compound & symmetry & measured & theory & energy of formation [eV per atom] \\
\hline
Ga$_{2}$InN$_{3}$ & Cc, no. 9 & - & r2SCAN & -0.43 \\
double perovskite BiNdSr$_{2}$O$_{6}$ & - & - & r2SCAN & -2.58 \\
Fe$_{2}$Ba$_{2}$LiN$_{3}$ & C2/c, no. 15 & - & r2SCAN & -0.65 \\
V$_{2}$O$_{5}$ & Pnma, no. 62 & V2O5 (Pmmn): formation enthalpy -373 kcal/mol, or -2.31 eV/atom (298 K) & r²SCAN+rVV10 & -2.45 \\
Cr$_{2}$SrAs$_{2}$ & I4/mmm, no. 139 & - & r2SCAN & -0.70 \\
ScInTe3 & Cmc21 & - & r²SCAN+rVV10 & -0.91 \\
HfMo2O8 & P-31c & - & r²SCAN+rVV10 & -2.56 \\
PbBAsO$_{5}$ & P3$_{1}$, no. 144 & - & r2SCAN & -1.79 \\
α-BiB$_{3}$O$_{6}$ & C2, no. 5 & - & r2SCAN & -2.29 \\
BiGdO$_{4}$ & P2$_{1}$/c, no. 14 & - & r2SCAN & -2.16 \\
MoZnO$_{4}$ & P2$_{1}$/c, no. 14 & MoZnO4 (P-1): formation enthalpy -1139.7 kJ/mol & r2SCAN & -1.98 \\
L12 Rh$_{3}$Ti & - & - & r2SCAN & -0.67 \\
GaYBa$_{2}$S$_{5}$ & P$\bar{1}$, no. 2 & - & r²SCAN+rVV10 & -2.09 \\
BaGa2Sb2O7 & R32 & - & r2SCAN & -2.03 \\
Cr$_{4}$GaCuSe$_{8}$ & F$\bar{4}$3m, no. 216 & - & r2SCAN & -0.79 \\
NiZr$_{2}$As$_{2}$ & P6$_{3}$/mmc, no. 194 & - & r2SCAN & -1.14 \\
MgCa$_{2}$Li$_{4}$Si$_{2}$N$_{6}$ & C2/m, no. 12 & - & r2SCAN & -1.14 \\
ZnBi$_{2}$O$_{4}$ & C2/m, no. 12 & - & r2SCAN & -1.32 \\
AuLi$_{3}$O$_{3}$ & P4$_{2}$/mnm, no. 136 & - & r2SCAN & -1.50 \\
ZnLiBO$_{3}$ & P$\bar{1}$, no. 2 & - & r2SCAN & -2.25 \\
orthorhombic Ga2Se3 & Imm2 & Ga2Se3 (phase not stated): formation enthalpy -406 kJ/mol (298 K, emf cell) & r²SCAN+rVV10 & -0.69 \\
InZnYSe$_{3}$ & Cmcm, no. 63 & - & r²SCAN+rVV10 & -1.24 \\
HgCu$_{2}$O$_{4}$ & I4$_{1}$/amd, no. 141 & - & r2SCAN & -0.52 \\
Al$_{7}$Te$_{10}$ & R32, no. 155 & - & r²SCAN+rVV10 & -0.52 \\
Pd$_{3}$Sr$_{2}$P$_{3}$ & Immm, no. 71 & - & r2SCAN & -1.01 \\
In$_{2}$Se$_{2}$S & C2/m, no. 12 & - & r²SCAN+rVV10 & -0.66 \\
MgTe & P4$_{2}$/mnm, no. 136 & MgTe (wurtzite (B4), P63mc): formation enthalpy -208 kJ/mol (298 K) & r²SCAN+rVV10 & -0.99 \\
LiAuS & Fddd & - & r2SCAN & -0.83 \\
NbSe3 & P21/m & - & r²SCAN+rVV10 & -0.80 \\
Ta$_{3}$O$_{6}$N & Cm, no. 8 & - & r2SCAN & -2.81 \\
RbNdTe2 & R-3m, #166 & - & r²SCAN+rVV10 & -1.67 \\
CaB$_{2}$F$_{8}$ & C2/m, no. 12 & - & r²SCAN+rVV10 & -3.45 \\